1. Y₃GeTe₂ (space group #164): PET-OMAD-S (machine-learned potential) heat of formation -1.33 eV per atom
2. YAlF6 (space group Fm-3m): mBEEF heat of formation -4.15 eV per atom